- Ti2SbTe2 [R-3m, No. 166]: HSE06 magnitude of the largest Ti magnetic moment within atomic spheres 0.53 μ_B
- Ti5ZrC6 [C2/m, No. 12]: r²SCAN unscreened Drude plasma energy 3.65 eV, ħω of the lowest plasmon 11.27 eV, solar absorptance of an opaque sample 49 %, T_vis of a 10 nm film 27 %, spectral width of the indefinite-permittivity range 0.00 eV, average imaginary part of the interband relative permittivity (800–2500 nm) 26
- SnCu2BaSe3S [P1, No. 1]: r2SCAN+rVV10 atomic volume 25.7 A^3/atom
- WCaB4 [P6/mmm, No. 191]: r²SCAN W 5d orbital occupancy per atom 4.7, DOS-weighted average of E − E_F over occupied W 5d states -4.68 eV, B 2p orbital occupancy per atom 2.6, DOS-weighted average of E − E_F over occupied B 2p states -5.23 eV
- YZrCu [C2/m]: r²SCAN ε_1 at 633 nm -6.0, imaginary part of the dielectric function at 633 nm 21
- terbium hexaboride (TbB6) [Pm-3m, No. 221]: r²SCAN 11 component of the elastic stiffness tensor in Voigt notation 487 GPa, 12 component of the elastic stiffness tensor in Voigt notation 29.6 GPa, 44 component of the elastic stiffness tensor in Voigt notation 44.5 GPa; vs experiment: C11 506 GPa (single crystal, 200 K, ultrasonic), C12 55 GPa (single crystal, 200 K, ultrasonic), C44 39 GPa (single crystal, 200 K, ultrasonic)
- Rb3Li2UBr9 [P-3m1]: r2SCAN+U net spin moment 0.13 μB/atom
- V2Ni6Cu [P42/mnm]: r²SCAN average V Bader charge 1.14 e, average Ni Bader charge -0.34 e, average Cu Bader charge -0.22 e
- AgBO2 [Cc]: HSE06 calculated VBM–CBM gap 2.77 eV
- Hf2Am2O7 [Fd-3m, No. 227]: r²SCAN Am-projected spin moment magnitude from a calculation with spin-orbit coupling 5.24 μ_B, total spin moment M_spin with spin–orbit coupling (SOC) 11.70 μB per formula unit
- NpTlRb2S4 [P2/m, No. 10]: r2SCAN+rVV10 Np-projected spin moment magnitude from a calculation with spin-orbit coupling 2.41 μ_B, S-projected spin moment magnitude from a calculation with spin-orbit coupling 0.11 μ_B
- Ca4MgNi3Si8O24 [C2]: HSE06 magnitude of the largest Ni magnetic moment within atomic spheres 1.74 μ_B
- NiSc2GeO6 [R3]: r2SCAN+U largest magnetic moment from the spin density integrated over an atomic sphere 1.69 μ_B
- BiAu2Pd9 [P4/mmm, No. 123]: r²SCAN interband contribution to ε_2 at 0.5 eV 151, interband contribution to ε_2 at 0.75 eV 85, interband contribution to ε_2 at 1 eV 58, interband contribution to ε_2 at 1.25 eV 39, interband contribution to ε_2 at 1.5 eV 30, interband contribution to ε_2 at 2 eV 18
- RuFr2Br6 [Fm-3m, No. 225]: r2SCAN+rVV10 average Fr Bader charge 0.86 e, average Ru Bader charge 1.12 e, average Br Bader charge -0.47 e
- RhLa2CaO6 [P21/c, No. 14]: r²SCAN Curie temperature T_C 24 K, mean-field transition temperature T_MF 30 K, T_CW 30 K, energy width of the spin-wave spectrum 28 meV, D_sw 87 meV Å², micromagnetic exchange constant 0.26 pJ/m
- Rb4IBr3 [Cmmm, No. 65]: r2SCAN+SOC spin-splitting energy ΔE (VB) 0.00 meV, VB spin-splitting coefficient α 0.00 eV Å, spin splitting Δ_CB 0.00 meV, conduction-band spin-splitting coefficient α 0.00 eV Å
- Al5Ir6V [Immm, No. 71]: r²SCAN principal EFG component V_zz at the V site -0.27 ×10²¹ V/m², quadrupole asymmetry parameter for vanadium 0.40, magnitude of e²qQ/h at the V site 0.335 MHz, V NQR frequency ν_NQR (highest line) 0.071 MHz
- CaLa4Y5 [C2/m]: r²SCAN La 5d orbital occupancy per atom 2.5, DOS-weighted average of E − E_F over occupied La 5d states -0.99 eV, La 4f orbital occupancy per atom 0.1, DOS-weighted average of E − E_F over occupied La 4f states -0.63 eV, Y 4d orbital occupancy per atom 1.9, DOS-weighted average of E − E_F over occupied Y 4d states -0.89 eV
- KFr3Po2 [P-4m2, No. 115]: r2SCAN+rVV10 average Fr Bader charge 0.70 e, average K Bader charge 0.80 e, average Po Bader charge -1.45 e
- ZrCrF6 [I4/mmm, No. 139]: r2SCAN+U atomic volume 17.4 A^3/atom
- In2CuZr6 [P-62m, No. 189]: r²SCAN plasma frequency 3.64 eV, root-mean-square Fermi velocity 3.35 ×10⁵ m/s, λ × ρ_0 13.3 ×10⁻¹⁶ Ω m², ω_p,min 1.91 eV, maximum plasma frequency 5.69 eV, ρλ product along the best axis 5.92 ×10⁻¹⁶ Ω m²
- CoNa2GeO4 [Pc, No. 7]: r2SCAN+U m_e* 0.39 m_0
- Cu3Se2O6F2 [C2/m, No. 12]: r2SCAN+rVV10 (remark: elastically unstable) 11 component of the elastic stiffness tensor in Voigt notation 138 GPa, 12 component of the elastic stiffness tensor in Voigt notation 42.8 GPa, 13 component of the elastic stiffness tensor in Voigt notation 41.9 GPa, 22 component of the elastic stiffness tensor in Voigt notation 198 GPa, 23 component of the elastic stiffness tensor in Voigt notation 30.4 GPa, 33 component of the elastic stiffness tensor in Voigt notation 59.2 GPa